DFT results

Q: What does ωB97M-V with measured sublimation enthalpies and rev-vdW-DF2's formation energy of the solid give for the reaction Ni(acac)2(g) + 2 SiH4(g) → NiSi2(s) + 3 C2H2(g) + 4 CO(g) + 8 H2(g) (acac: acetylacetonate) (remark: this method missed its lab check)?
A: The enthalpy of reaction at 298 K is 9.15 eV.

Task: estimate the B2GP-PLYP-D3(BJ)//ωB97X-D3(BJ) result for gaseous Zr(iPr)(OMe)3 (name: isopropyltrimethoxozirconium) (remark: not checked against measurements; the ion is at best metastable).
Answer: AEA -0.51 eV and vertical detachment energy of the anion 0.59 eV

Q: What does DD-r2SCAN give for W(i) in zinc-blende GaAs (ground-state structure at each charge state q)?
A: The transition level ε(+/0) measured from the VBM is 0.91 eV, the shift per unit pressure of the (+1/0) defect level measured from the valence band edge, ET − EV is -13 meV/GPa and the linear pressure coefficient of E_CBM − ε(+1/0) is 127 meV/GPa.

Q: What does r2SCAN+rVV10 give for CO adsorbate on a clean wurtzite ZnO(10-10) slab (adsorbed as the whole molecule, 0.75 per square nanometre)?
A: The E_def(surface) is 0.18 eV, the E_def(adsorbate) is 0.00 eV, the adsorbate-surface interaction energy relative to the deformed fragments is -0.85 eV, the nonlocal vdW term of the adsorption energy is -0.12 eV, the change in zero-point energy upon adsorption is 0.05 eV and the top harmonic vibrational wavenumber of the adsorbate is 2207 cm⁻¹.

Task: estimate the r2SCAN with HSE06 band edges result for Mo(i) in CuAu-ordered AlGaAs2 (P-4m2) (ordered alloy, under the most favorable growth conditions for the defect, Δμ_Mo = -0.13 eV relative to the elemental phase) (remark: a lower state may be missing; not checked against measurements).
Answer: defect formation energy at the valence band maximum (q = +2) 2.16 eV, defect formation energy at the valence band maximum (q = +1) 2.53 eV, defect formation energy at the valence band maximum (q = 0) 3.39 eV and formation energy with the Fermi level at midgap 3.39 eV

Task: estimate the r2SCAN+rVV10 result for the band of the Si-Si stretch of SiH3 bonded to Si (mixed with the motion of the slab's own bonds; 2 modes per cell) at the reacting site after the step Si2H6(g) → SiH3* + SiH3* (at the two atoms of one dimer (bare Si and bare Si)) on H/Si0.5Ge0.5(001)-(2×1) (covered except at the reacting site) (2.5 nm² per periodic cell) (remark: the product may have lower forms).
Answer: mean harmonic wavenumber weighted by IR intensity 465 cm⁻¹ and harmonic wavenumber ν̃ of the deuterated analogue (D instead of H) 463 cm⁻¹

Q: What does PBEsol give for Se(N) in β-Si3N4 (N 2c site on the threefold axis, +1 charge state) (remark: its small supercell probably lowers the symmetry)?
A: The Se–Si distance to the 3 nearest Si neighbors is 2.19 angstrom and the spring constant along the Se–Si axis for each of the 3 nearest Si atoms is 12.6 eV/Å².

Q: What does r2SCAN + Landauer transport give for the Σ13 (320)[001] symmetric tilt grain boundary in fluorite CoSi2 (remark: this method missed its lab check on pure metals' clean boundaries; a lower structure may exist; may depend on the cell's size)?
A: The spin-up specific resistance is 4.22 fΩ m² and the specific resistance, ↓ spin channel only is 3.76 fΩ m².

Q: What does r2SCAN+rVV10 give for La/Nb co-substituted Pca2₁ ZrO2 (La on 3.12% of cation sites, Nb on 3.12% of cation sites) (zero external stress, random alloy modelled by one Zr30LaNbO64 SQS)?
A: The ECN(O) is 3.3 and the d_mean(O), bond length is 2.144 angstrom.

Q: What does r2SCAN ΔSCF give for Sn(Al) in wurtzite AlN (charge -1, atom: Sn with 4 N at 2.16 to 2.68 Å, part of the defect) (remark: such values missed their lab check, which had only other elements)?
A: The Sn 3d core-level shift with respect to Sn_Al in the +1 charge state is -2.42 eV, the Sn 3d BE shift due to initial-state effects, relative to the Sn-on-Al defect at q = +1 is -2.16 eV and the final-state contribution to the Sn 3d core-level shift relative to Sn on the Al site in charge state +1 is -0.26 eV.

Task: estimate the PBE0-D3(BJ)//ωB97X-D3(BJ) result for gaseous Zr(NEt2)2 (name: bis(diethylamido)zirconium) (remark: not checked against measurements; a ground state's spin is unsure; not a one-electron transition, so may not be a spectrum's first strong band).
Answer: IE_v 5.36 eV

Task: estimate the HSE06 result for a nearest-neighbor B(Si)–Co(i) pair in diamond cubic Si (Fd-3m) (charge 0, spin 1, about C3v symmetry, nucleus: Si with 4 Si at 2.36 to 2.39 Å and 1 Co at 2.79 Å, 2.79 Å from the atom with the most spin, mean of 3 alike) (remark: the isotropic part lacks core polarization).
Answer: weakest principal silicon-29 hyperfine coupling -10.5 MHz, median-magnitude eigenvalue of A(²⁹Si) -11.4 MHz and largest-magnitude principal value of the ²⁹Si hyperfine tensor -13.6 MHz